Simulation summary

crystal, system, method, remark, E − E_Pca2_1 [meV per formula unit]
P21/c HfO2 with 12.5% of the cations replaced by Al and 6.25% by Mo, "cell and ions relaxed to zero stress, single Hf26Al4Mo2O64 SQS cell", DFT-r2SCAN, not checked against measurements, -70.1
"tetragonal P42/nmc ZrO2 with Mg and Mo substituting 6.25% and 6.25% of the cations, respectively", "cell and ions relaxed to zero stress, single Zr28Mg2Mo2O64 SQS cell", HSE06 on r2SCAN+rVV10 geometries, the same calculation in r2SCAN+rVV10 missed its lab check, -5.5
"P42/nmc tetragonal HfO2:(Al,H), Al on 6.25% of cation sites, H on 3.12% of anion sites", "cell and ions relaxed to zero stress, single Hf30Al2O62H2 SQS cell", DFT-PBEsol, the same calculation in r2SCAN+rVV10 missed its lab check, 42.6
"Hf0.75Zr0.25O2 in the tetragonal P42/nmc structure with Ca replacing 6.25% of the cations, charge-balanced by vacancies on 3.12% of the O sites", "cell and ions relaxed to zero stress, single Hf23Zr7Ca2O62 SQS cell", DFT (LDA), "the same calculation in r2SCAN+rVV10 missed its lab check; the tetragonal cell is distorted, and is tetragonal only on average", -23.1